Calculated properties

B2GP-PLYP-D3(BJ)//ωB97X-D3(BJ) predicts that the gas-phase ion-pair formation e⁻ + HiPr-amd → CH3CHNHC(CH3)NCH(CH3)2⁺ + CH3⁻ + e⁻ (parent molecule: N,N'-diisopropylacetamidine) (remark: not checked against measurements) has a thermodynamic threshold energy at 0 K of 8.90 eV. r²SCAN-D4//ωB97X-D3(BJ) predicts that the reaction SFBr(g) + e⁻ → SBr(g) + F⁻(g) (remark: not checked against measurements) has a thermodynamic threshold energy at 0 K of 0.12 eV.